Relaxed structures from a DFT study of randomly placed As atoms on Rh sites in Rh (Fm-3m); 12.0 per 100 lattice sites

They can include metastable forms, forms that only their symmetry keeps from distorting, and reference structures, such as a clean host or a free molecule. Many lattices were held, and may come from another functional. Learned potentials proposed many of the starting structures, and made any amorphous part.

A periodic cell (25 As and 183 Rh atoms), relaxed in PBEsol with the lattice free:
208
Lattice="3.7978 -9.5224 9.4595 3.7728 -7.6361 -11.3598 13.2464 5.7164 0.0212" pbc="T T T"
Rh 5.661 -7.626 -9.516
Rh 11.371 -5.895 -9.474
Rh 16.998 -3.84 -9.472
Rh 9.918 -3.637 -9.48
Rh 15.049 -2.058 -9.513
As 7.705 -5.882 -9.435
Rh 12.895 -3.742 -9.24
As 5.647 -9.607 -7.887
Rh 5.711 -5.655 -7.754
Rh 7.623 -3.808 -7.659
Rh 9.437 -9.549 -7.552
Rh 11.34 -7.667 -7.567
Rh 3.755 -7.627 -7.608
Rh 16.98 -5.759 -7.572
Rh 9.485 -5.72 -7.63
Rh 7.467 -7.717 -7.501
Rh 13.246 -5.762 -7.544
Rh 15.126 -3.836 -7.53
Rh 13.313 -1.861 -7.502
Rh 15.147 -0.005 -7.539
As 11.305 -3.959 -7.335
As 5.653 -7.705 -5.757
Rh 7.571 -5.689 -5.797
Rh 5.663 -3.803 -5.766
Rh 9.477 -11.457 -5.659
Rh 7.577 -9.627 -5.67
Rh 11.338 -9.521 -5.689
Rh 9.437 -7.646 -5.696
Rh 13.242 -7.633 -5.661
Rh 3.952 -5.806 -5.672
Rh 15.147 -5.749 -5.672
Rh 9.454 -3.832 -5.671
Rh 13.274 -3.838 -5.655
Rh 17.119 -3.845 -5.739
Rh 7.541 -1.998 -5.672
Rh 13.266 -0.025 -5.653
As 15.138 1.844 -5.708
Rh 17.026 -7.636 -5.627
Rh 11.354 -5.794 -5.639
Rh 11.357 -1.935 -5.645
Rh 15.168 -1.914 -5.648
As 5.697 -11.606 -5.5
Rh 7.46 -7.551 -3.923
Rh 3.693 -3.797 -3.901
Rh 7.72 -0.098 -3.937
Rh 7.612 -11.466 -3.76
Rh 11.33 -11.394 -3.782
Rh 5.691 -9.57 -3.761
Rh 9.428 -9.498 -3.782
Rh 13.218 -9.511 -3.786
Rh 3.798 -7.685 -3.783
Rh 11.343 -7.636 -3.762
Rh 15.131 -7.633 -3.788
Rh 9.418 -5.755 -3.819
As 5.637 -5.722 -3.761
Rh 13.262 -5.734 -3.768
Rh 17.038 -5.727 -3.773
Rh 7.388 -3.927 -3.807
Rh 11.373 -3.824 -3.795
Rh 15.153 -3.831 -3.777
Rh 5.662 -1.915 -3.82
Rh 13.241 -1.927 -3.763
Rh 11.371 -0.071 -3.778
Rh 15.152 -0.035 -3.773
Rh 13.289 1.894 -3.786
Rh 9.513 -13.345 -3.73
Rh 15.036 -11.381 -3.718
Rh 17.035 -9.547 -3.687
Rh 18.937 -7.669 -3.684
Rh 9.351 -2.138 -3.597
As 15.086 -13.475 -2.126
Rh 3.836 -5.685 -1.987
As 9.544 -4.066 -1.975
As 7.425 -1.722 -2.017
Rh 9.432 -15.277 -1.917
Rh 7.619 -13.309 -1.854
Rh 16.886 -11.639 -1.9
Rh 5.664 -11.432 -1.871
Rh 9.532 -11.423 -1.887
Rh 13.137 -11.347 -1.872
As 18.893 -9.581 -1.874
As 7.595 -9.521 -1.894
Rh 11.308 -9.482 -1.887
Rh 15.117 -9.498 -1.868
Rh 5.693 -7.69 -1.863
Rh 9.447 -7.635 -1.891
Rh 13.25 -7.637 -1.878
Rh 16.966 -7.554 -1.863
Rh 7.566 -5.795 -1.883
Rh 11.386 -5.74 -1.886
As 15.1 -5.682 -1.863
Rh 1.903 -3.85 -1.904
Rh 13.242 -3.819 -1.878
Rh 17.012 -3.834 -1.879
Rh 3.782 -1.947 -1.912
Rh 15.129 -1.934 -1.876
Rh 5.648 0.001 -1.907
Rh 13.257 -0.016 -1.879
As 9.602 0.317 -1.87
Rh 11.4 1.974 -1.895
Rh 11.198 -1.851 -1.766
Rh 13.289 3.796 -1.848
As 5.526 -3.819 -1.668
Rh 11.332 -13.461 -1.6
Rh 7.708 -3.688 -0.201
Rh 7.75 -0.071 -0.163
Rh 7.488 -15.313 -0.06
Rh 17.133 -9.525 -0.053
As 9.329 -13.178 0.05
Rh 7.54 -11.37 -0.012
Rh 11.391 -11.351 0.03
As 15.197 -11.137 0.024
Rh 9.463 -9.518 0.042
Rh 13.208 -9.476 0.048
As 3.817 -7.566 -0.021
Rh 7.573 -7.622 0.034
Rh 11.35 -7.603 0.039
Rh 15.113 -7.63 0.036
Rh 18.944 -7.586 0.004
Rh 5.698 -5.74 0.008
Rh 9.477 -5.748 0.038
Rh 13.263 -5.727 0.02
Rh 17.008 -5.714 0.044
Rh 3.747 -3.837 0.042
Rh 11.417 -3.833 0.031
Rh 1.911 -1.935 -0.004
Rh 5.709 -1.897 -0.005
Rh 13.245 -1.903 0.012
Rh 15.157 -0.057 -0.008
Rh 0.041 -0.036 -0.003
Rh 3.804 -0.025 -0.012
Rh 11.406 0.061 0.034
Rh 5.725 1.896 0.01
Rh 13.281 1.891 0.026
Rh 9.433 2.135 -0.006
As 11.324 3.776 0.006
Rh 5.622 -9.512 0.053
Rh 15.131 -3.767 0.063
As 9.575 -1.909 0.286
Rh 7.54 -13.354 1.903
Rh 5.686 -11.406 1.884
Rh 9.468 -11.43 1.877
Rh 13.203 -11.398 1.938
Rh 7.579 -9.515 1.902
Rh 15.171 -9.531 1.923
Rh 5.667 -7.623 1.911
Rh 9.463 -7.618 1.937
Rh 13.236 -7.604 1.944
Rh 17.057 -7.631 1.867
Rh 3.792 -5.714 1.914
Rh 7.56 -5.691 1.876
Rh 11.342 -5.709 1.929
Rh 15.142 -5.726 1.914
Rh 1.887 -3.874 1.902
Rh 5.705 -3.803 1.87
Rh 9.457 -3.803 1.89
Rh 13.261 -3.829 1.936
Rh 17.009 -3.801 1.933
Rh 3.81 -1.925 1.878
Rh 7.568 -1.912 1.905
Rh 11.416 -1.896 1.933
Rh 15.135 -1.881 1.95
Rh 5.697 -0.035 1.892
Rh 9.496 0.016 1.91
Rh 13.259 0.017 1.92
Rh 11.326 1.946 1.91
Rh 11.351 -9.49 1.954
As 13.31 -9.551 3.7
Rh 7.537 -11.405 3.764
Rh 5.654 -9.537 3.773
Rh 9.461 -9.51 3.797
Rh 3.808 -7.596 3.799
Rh 7.544 -7.601 3.784
Rh 15.192 -7.616 3.799
Rh 17.064 -5.76 3.762
Rh 5.705 -5.713 3.777
Rh 9.432 -5.683 3.772
Rh 13.251 -5.683 3.849
Rh 3.814 -3.819 3.787
Rh 7.563 -3.81 3.769
Rh 11.36 -3.796 3.784
Rh 15.154 -3.803 3.805
Rh 9.469 -1.897 3.8
Rh 13.273 -1.891 3.837
Rh 11.373 -0.032 3.811
Rh 15.153 0.015 3.839
Rh 11.286 -7.529 3.874
Rh 13.325 -7.7 5.609
As 11.261 -5.633 5.581
Rh 5.652 -11.405 5.696
Rh 7.529 -9.563 5.682
As 9.28 -7.781 5.651
Rh 5.715 -7.615 5.694
Rh 3.857 -5.713 5.708
Rh 7.58 -5.693 5.694
Rh 15.273 -5.74 5.651
Rh 9.457 -3.81 5.698
As 17.055 -3.78 5.731
As 13.383 -3.566 5.746
Rh 11.353 -1.923 5.702
Rh 15.206 -1.858 5.74
Rh 13.151 -5.594 7.2
Rh 11.237 -7.534 7.294
Rh 5.691 -9.525 7.585
Rh 3.815 -7.616 7.598
Rh 7.572 -7.595 7.62
Rh 9.341 -5.639 7.69
Rh 15.162 -3.855 7.652

A periodic cell (25 As and 183 Rh atoms), relaxed in PBEsol with the lattice free:
208
Lattice="3.7672 -7.5846 -11.4073 -11.4048 3.7928 -7.6396 7.5628 11.349 -3.7743" pbc="T T T"
Rh -1.961 3.793 -20.91
Rh -0.013 5.655 -20.907
Rh -5.738 -1.906 -19.051
Rh -2.005 1.866 -19.075
Rh -3.856 -0.018 -19.035
Rh -3.857 3.789 -19.045
Rh -0.051 3.788 -19.034
Rh -1.936 5.668 -19.027
Rh 1.873 5.651 -18.978
Rh -0.043 7.553 -19.013
As -0.263 1.887 -17.344
Rh -7.683 -1.977 -17.202
Rh -3.862 -1.899 -17.16
Rh -5.753 -0.02 -17.151
Rh -1.97 -0.044 -17.152
Rh -5.73 -3.804 -17.126
Rh 3.776 1.849 -17.117
Rh -3.849 1.875 -17.122
Rh -1.979 3.781 -17.139
Rh 5.602 3.819 -17.081
As 3.725 5.621 -17.113
Rh -3.863 5.706 -17.116
Rh -0.046 5.651 -17.134
Rh -1.917 7.543 -17.133
Rh 1.851 7.562 -17.116
Rh -0.058 9.46 -17.115
Rh 1.627 3.487 -16.926
Rh 0.174 0.19 -15.522
Rh -3.836 -3.771 -15.254
Rh -5.74 -1.898 -15.262
Rh -1.925 -1.877 -15.253
Rh 1.825 -1.921 -15.255
Rh -7.613 -0.022 -15.272
Rh -1.969 1.888 -15.285
Rh 1.877 5.635 -15.28
Rh -0.079 -3.768 -15.179
Rh -3.837 -0.027 -15.248
Rh 3.793 0.007 -15.2
Rh -5.739 1.87 -15.243
Rh 5.655 1.894 -15.192
Rh -3.835 3.777 -15.242
Rh 3.743 3.774 -15.196
Rh -5.709 5.684 -15.224
Rh -1.956 5.687 -15.224
Rh 5.618 5.698 -15.158
Rh -0.016 7.532 -15.218
Rh -3.816 7.584 -15.199
Rh 3.711 7.606 -15.206
Rh -1.899 9.419 -15.211
Rh 1.82 9.473 -15.243
Rh 7.527 3.824 -15.149
As -0.128 4.006 -15.059
As 2.049 1.856 -15.035
Rh -0.051 1.906 -13.463
Rh -3.839 -1.892 -13.373
As -0.106 -1.866 -13.359
Rh -9.487 0.012 -13.357
Rh -5.745 -0.01 -13.364
Rh -1.907 -0.02 -13.385
Rh -7.632 1.899 -13.359
Rh -3.862 1.872 -13.383
Rh -5.738 3.788 -13.359
Rh -3.847 5.699 -13.37
Rh -0.072 -5.678 -13.286
Rh -1.995 -3.818 -13.345
Rh 1.814 -3.777 -13.301
As 3.782 -1.88 -13.312
Rh 7.537 -1.911 -13.297
Rh 1.832 -0.115 -13.338
Rh 3.815 1.877 -13.266
Rh 7.529 1.901 -13.272
Rh -1.965 3.767 -13.314
Rh 1.857 3.804 -13.278
Rh 5.632 3.77 -13.274
Rh 3.703 5.665 -13.296
As 1.841 7.526 -13.318
Rh -5.704 7.59 -13.319
Rh -1.923 7.575 -13.302
Rh 5.564 7.625 -13.342
Rh -3.814 9.448 -13.291
Rh -0.046 9.461 -13.33
Rh 3.679 9.463 -13.311
Rh -1.933 11.351 -13.299
Rh 5.652 -0.016 -13.244
As 9.238 3.855 -13.167
Rh -0.011 5.717 -13.233
Rh 7.436 5.792 -13.191
Rh -3.844 -0.015 -11.492
Rh -0.045 0.03 -11.465
As 1.999 1.824 -11.523
Rh -5.737 1.893 -11.471
Rh -2.007 1.856 -11.526
Rh -3.876 3.802 -11.509
Rh -5.734 5.681 -11.452
Rh -1.95 5.657 -11.468
Rh 3.669 7.586 -11.451
Rh 1.814 -5.611 -11.404
Rh 3.753 -3.785 -11.427
Rh -0.08 -3.744 -11.423
Rh -1.957 -1.885 -11.45
Rh 1.868 -1.894 -11.356
Rh 5.683 -1.919 -11.366
Rh -7.613 0.003 -11.432
Rh 3.78 -0.011 -11.367
Rh -9.499 1.902 -11.425
Rh -7.617 3.795 -11.45
As 5.506 5.525 -11.446
Rh 9.446 5.683 -11.36
Rh -3.825 7.553 -11.407
Rh -0.065 7.627 -11.397
As 7.688 7.705 -11.4
Rh -5.696 9.455 -11.377
Rh -1.943 9.479 -11.401
Rh 1.83 9.511 -11.408
Rh -0.028 11.34 -11.404
Rh -3.84 11.362 -11.386
Rh -1.942 13.204 -11.407
Rh 5.669 1.9 -11.331
Rh 0.048 3.522 -11.322
Rh 3.69 3.784 -11.32
Rh 7.537 3.785 -11.34
Rh 1.776 5.661 -11.257
Rh 5.697 7.396 -9.775
As -0.239 5.601 -9.713
Rh -5.73 0.02 -9.565
As -3.866 1.842 -9.571
Rh -2.087 3.719 -9.642
Rh -5.706 3.779 -9.565
Rh -3.835 5.67 -9.558
Rh 1.89 -3.774 -9.522
Rh -0.038 -1.878 -9.511
Rh 3.777 -1.891 -9.492
Rh -1.982 -0.005 -9.542
Rh 1.824 0.04 -9.54
Rh 5.681 -0.006 -9.487
As -0.158 1.669 -9.521
Rh -7.623 1.911 -9.534
Rh -9.537 3.754 -9.545
Rh 5.643 3.801 -9.451
Rh -7.615 5.665 -9.526
Rh -5.721 7.535 -9.523
Rh -1.944 7.592 -9.52
Rh -3.821 9.47 -9.498
Rh -0.041 9.475 -9.51
Rh 3.772 9.47 -9.513
Rh -1.905 11.347 -9.474
Rh 1.855 11.362 -9.486
Rh -0.047 13.241 -9.499
Rh 3.758 1.915 -9.445
Rh 7.617 5.599 -9.446
Rh 3.726 5.698 -9.404
As 2.099 7.64 -9.389
Rh 1.76 3.855 -9.278
As -11.306 3.717 -7.787
Rh 0.136 7.48 -7.761
Rh -1.784 1.968 -7.681
Rh -3.811 3.758 -7.65
Rh -1.841 5.544 -7.716
As 7.771 7.435 -7.659
Rh -3.826 7.537 -7.659
As 5.548 9.68 -7.686
Rh -1.947 -1.869 -7.642
Rh 1.897 -1.869 -7.598
Rh -3.809 -0.002 -7.631
Rh -0.016 -0.014 -7.572
As 3.755 0.002 -7.615
Rh -5.713 1.868 -7.64
As -7.571 3.76 -7.639
Rh 3.796 3.791 -7.56
Rh -5.714 5.665 -7.632
Rh 5.763 5.735 -7.572
Rh -1.919 9.37 -7.566
Rh 1.899 9.486 -7.57
Rh 3.744 11.388 -7.56
Rh 1.827 13.249 -7.62
Rh 1.938 1.871 -7.53
Rh 4.02 7.696 -7.494
Rh -0.067 11.319 -7.544
Rh 2.011 5.692 -7.445
As 0.075 3.795 -7.311
As -1.758 7.341 -5.963
Rh 7.372 9.246 -5.866
Rh -3.827 5.666 -5.769
Rh 1.851 -0.036 -5.662
Rh -1.921 0.095 -5.75
As -3.825 1.916 -5.678
Rh -0.002 1.884 -5.653
Rh 3.819 1.89 -5.667
Rh -5.699 3.782 -5.74
Rh -1.98 3.758 -5.679
Rh 0.029 5.67 -5.673
Rh 1.917 7.592 -5.668
Rh -0.118 -1.963 -5.591
Rh 1.946 3.739 -5.574
Rh 3.841 5.67 -5.638
Rh 3.738 9.521 -5.591
Rh 5.653 11.388 -5.634
As 5.571 7.533 -5.424
Rh -0.04 0.008 -3.767
Rh -1.924 1.915 -3.762
As 1.851 1.876 -3.777
Rh -0.039 3.826 -3.771
Rh 1.917 5.683 -3.77
Rh 3.84 3.8 -3.745
Rh 3.766 7.598 -3.739
Rh 5.723 9.565 -3.688
Rh -0.008 1.918 -1.886
Rh 1.905 3.78 -1.88

A periodic cell (25 As and 183 Rh atoms), relaxed in PBEsol with the lattice free:
208
Lattice="0.0354 7.5662 11.3703 -0.0226 -11.4095 7.62 15.1637 0.0428 0.0186" pbc="T T T"
Rh 3.794 0.029 0.033
Rh 3.81 -1.872 1.883
Rh 15.152 -1.802 1.878
As 7.44 -1.729 1.91
As 11.519 -1.725 1.948
Rh 1.869 -0.008 1.896
Rh 5.711 0.048 1.905
Rh 9.476 0.126 1.922
Rh 13.26 0.051 1.927
As 0.076 -3.668 3.522
Rh 9.512 -1.977 3.62
Rh 1.942 -1.893 3.749
Rh 5.702 -5.654 3.804
Rh 3.778 -3.798 3.773
Rh 7.592 -3.802 3.826
Rh 5.665 -1.887 3.833
Rh 0.003 -0.033 3.815
Rh 3.81 0.016 3.789
Rh 7.597 0.041 3.787
Rh 11.382 0.021 3.84
Rh 1.896 1.891 3.828
Rh 5.702 1.911 3.812
Rh 9.497 1.921 3.841
Rh 13.26 1.912 3.833
Rh 9.47 -5.715 3.865
Rh 11.437 -3.805 3.891
Rh 13.307 -1.88 3.868
Rh 13.542 -3.898 5.579
Rh 1.751 -3.81 5.571
Rh 7.628 -1.868 5.639
Rh 13.146 -7.714 5.74
Rh 3.764 -5.68 5.692
Rh 7.564 -5.686 5.733
Rh 11.423 -5.727 5.725
Rh 5.648 -3.779 5.68
Rh 9.499 -3.791 5.678
Rh 3.775 -1.892 5.691
Rh 11.393 -1.908 5.705
Rh 1.897 -0.033 5.673
Rh 5.693 0.006 5.691
Rh 9.5 -0.008 5.689
Rh 3.822 1.919 5.671
Rh 7.598 1.881 5.713
Rh 11.37 1.932 5.736
Rh 15.146 1.925 5.698
Rh 1.913 3.755 5.731
Rh 9.496 3.807 5.725
Rh 13.285 3.813 5.718
Rh 1.788 -7.553 5.806
Rh 5.688 -7.56 5.75
Rh 9.463 -7.589 5.759
As 0.17 -5.676 5.784
Rh 13.26 0.046 5.763
As 15.111 -1.667 5.933
As 7.557 -3.64 7.446
Rh 13.451 -5.775 7.513
Rh 1.868 -1.913 7.537
As 1.918 1.767 7.458
Rh 7.564 -11.357 7.615
Rh 1.861 -9.472 7.645
Rh 5.656 -9.495 7.592
Rh 9.444 -9.456 7.63
As 14.931 -7.862 7.631
Rh 3.763 -7.558 7.598
Rh 5.645 -5.66 7.576
Rh 9.487 -5.679 7.567
Rh 1.944 -5.611 7.617
Rh 11.408 -3.833 7.586
Rh 3.807 -3.736 7.626
Rh 5.697 -1.866 7.558
Rh 9.493 -1.914 7.592
Rh 13.263 -1.946 7.611
Rh 3.799 0.034 7.566
Rh 7.592 -0.005 7.594
As 11.397 -0.004 7.617
Rh 5.701 1.884 7.596
Rh 9.474 1.915 7.589
Rh 13.285 1.976 7.604
Rh 0.032 3.785 7.597
Rh 7.578 3.792 7.594
Rh 11.383 3.821 7.598
As 3.958 3.96 7.589
Rh 13.168 -9.539 7.654
Rh 7.546 -7.508 7.693
Rh 11.373 -7.546 7.664
Rh 0.022 -3.827 7.7
Rh 0.048 0.119 7.742
Rh 1.96 3.792 9.417
Rh 3.756 -9.534 9.528
Rh 7.543 -9.457 9.535
As 5.539 -7.758 9.501
As 1.999 -7.747 9.536
Rh 9.452 -7.615 9.545
Rh 0.103 -5.814 9.531
Rh 3.82 -5.655 9.515
As 11.427 -5.717 9.499
Rh 9.5 -3.853 9.485
Rh 13.273 -3.872 9.496
Rh 1.909 -3.799 9.507
Rh 5.78 -3.842 9.465
As 3.86 -1.959 9.507
Rh 7.59 -1.904 9.497
Rh 15.152 -1.894 9.538
Rh 2.004 -0.162 9.539
Rh 5.692 -0.013 9.498
Rh 9.497 -0.018 9.459
Rh 13.197 -0.022 9.471
Rh 3.795 1.859 9.489
Rh 7.588 1.879 9.474
Rh 11.376 1.905 9.469
Rh 5.705 3.783 9.481
Rh 9.471 3.805 9.489
Rh 13.277 3.829 9.492
Rh 0.032 5.677 9.462
Rh 3.825 5.712 9.484
Rh 7.612 5.691 9.515
Rh 11.354 5.7 9.505
Rh -0.008 -9.529 9.552
Rh 11.362 -9.469 9.566
Rh 13.257 -7.596 9.578
Rh 11.37 -1.981 9.564
As 7.72 -5.701 9.673
As 15.048 1.927 9.69
Rh 1.912 1.914 11.303
Rh 9.472 1.861 11.333
Rh 3.844 3.789 11.327
Rh 7.601 3.754 11.347
Rh 11.354 3.771 11.33
Rh 13.301 5.747 11.338
Rh 11.345 -7.592 11.444
Rh 5.713 -5.754 11.372
Rh 13.292 -5.718 11.445
Rh 0.012 -3.853 11.413
Rh 3.847 -3.797 11.398
Rh 7.597 -3.777 11.432
Rh 1.893 -1.957 11.445
Rh 5.711 -1.892 11.395
As 9.471 -1.92 11.382
As 13.31 -1.902 11.385
Rh 7.58 -0.016 11.391
Rh 11.365 0.012 11.369
Rh 15.166 0.01 11.385
Rh 5.71 1.883 11.38
Rh 13.247 1.91 11.398
Rh 15.171 3.85 11.397
Rh 1.94 5.685 11.361
Rh 5.708 5.704 11.367
Rh 11.339 7.56 11.396
Rh 3.75 -7.57 11.45
Rh 7.607 -7.61 11.478
Rh 15.118 -7.598 11.465
Rh 9.487 -5.699 11.478
Rh 11.379 -3.855 11.453
Rh 3.782 0.003 11.484
As 1.938 -5.565 11.588
Rh 9.468 5.611 11.592
As 1.726 0.051 13.125
Rh 3.902 1.973 13.225
Rh 1.974 3.77 13.223
Rh 13.198 3.892 13.217
Rh 5.702 -7.608 13.309
Rh 0.007 -5.732 13.322
Rh 7.567 -5.694 13.324
Rh 11.383 -5.704 13.339
Rh 1.918 -3.775 13.344
Rh 5.716 -3.811 13.306
Rh 9.479 -3.82 13.342
Rh 13.251 -3.803 13.284
Rh 3.853 -1.951 13.273
Rh 7.581 -1.892 13.332
Rh 11.345 -1.907 13.292
Rh 15.143 -1.906 13.344
Rh 5.667 -0.017 13.323
Rh 9.47 -0.026 13.292
Rh 13.255 -0.048 13.258
Rh 7.576 1.861 13.275
Rh 11.35 1.887 13.273
Rh 15.117 1.996 13.323
As 9.477 3.528 13.292
Rh 5.776 3.83 13.271
Rh 3.828 -5.696 13.351
Rh 2.061 1.705 15.04
Rh 1.967 -1.63 15.067
As 13.052 1.767 15.075
Rh 1.873 -5.713 15.196
Rh 5.758 -5.668 15.23
Rh 9.452 -5.714 15.23
Rh 13.235 -5.69 15.234
Rh 3.767 -3.775 15.215
Rh 7.607 -3.796 15.235
As 11.397 -3.781 15.223
Rh 15.143 -3.794 15.179
Rh 5.706 -1.936 15.212
Rh 9.433 -1.936 15.214
Rh 13.286 -1.93 15.189
Rh 11.328 -0.086 15.186
Rh 7.581 -0.012 15.21
As 3.944 -0.025 15.337
Rh 15.035 0.164 15.335
Rh 0.046 -1.98 17.011
As 1.922 -3.797 17.059
Rh 5.686 -3.814 17.102
Rh 9.464 -3.839 17.144
Rh 13.281 -3.811 17.121
Rh 11.338 -1.964 17.093
Rh 3.773 -1.924 17.104
Rh 7.592 -1.885 17.112
Rh 0.026 -3.815 18.967
